First-principles data

- RuCo2PtAl4(11-20) slab (R-3m), 6.2 Å film: DFT (PBEsol) work function 4.93 eV
- TaV5W4(110) slab (P4/mmm), 8.7 Å film: DFT (r2SCAN) work function 4.83 eV
- ordered MoSSe0.5Te0.5, bromine atom occupying a selenium lattice site in a sheet, 1 in 6: DFT-LDA (remark: doubtful) work function 3.85 eV
- LaO, (110)-oriented film, about 10 Å thick, with Er for the outermost La: DFT (PBEsol) work function 2.33 eV
- VMo4(0001) slab (R-3m), 13.4 Å film: hybrid DFT (HSE06) work function 3.88 eV
- Tl2CdGeS4(001) slab (I-42m), 16.2 Å film: DFT-LDA (remark: doubtful) work function 5.46 eV
- Ca2Ni3CuSi2(11-20) slab (P3m1), 6.0 Å film: HSE12s work function 3.61 eV
- Ru3Ir2NiAl2, (110) film, about 8 Å thick (on the ordered crystal's own axes), with Ga for the outermost Al: DFT (PBEsol) work function 5.10 eV